DFT results

| compound | symmetry | theory | ε$_∞$ | index of refraction | optical anisotropy Δn | normal-incidence reflectivity from ε$_∞$ | electronic polarizability α$_e$ [Å³ per formula unit] | expt. |
|---|---|---|---|---|---|---|---|---|
| orthorhombic dirubidium selenate (Rb$_2$SeO$_4$) | Pnma | HSE06 hybrid DFT | 2.39 | 1.55 | 0.009 | 0.046 | 10.0 | refractive index 1.5582 (at 589 nm, greatest principal value, 298 K) |
| monoclinic InV$_2$O$_6$ | C2 | HSE06 hybrid DFT | 5.97 | 2.44 | 0.477 | 0.176 | 14.5 | - |